Computed values

## amorphous In-Ga-Zn-O (In:Ga:Zn = 1:1:2), O atom (bonded to 3 In; 2.70 Å from the defect) at an O vacancy holding two H (charge 0; as two H on metals; the missing O was bonded to 3 In and 1 Zn; nearest metals In at 2.1 Å, Zn at 2.3 Å, In at 2.5 Å, In at 2.6 Å and Zn at 3.4 Å)
DFT-r2SCAN results
remark: not checked against measurements; a learned potential made the glass; includes a lasting rearrangement of the glass; with the core hole its sign may differ
O 1s binding energy shift in the initial-state approximation, relative to the O mean in the pristine film: -0.30 eV
initial-state oxygen 1s core-electron binding energy minus that of the same atom without the defect: -0.02 eV

## Rh(111) (clean surface), O atom (in CO; bonded to C) of the adsorbed product of the step W(CO)5* → W(CO)4* + CO* (earlier: W(CO)6 dissociates at its bond to CO), θ = 1.01 nm⁻²
PBEsol ΔSCF on r2SCAN+rVV10 geometries results
remark: its lab check passed, but had no case like this; the product may have lower forms
Fermi-referenced O 1s XPS binding energy calibrated to a single measured peak: 530.45 eV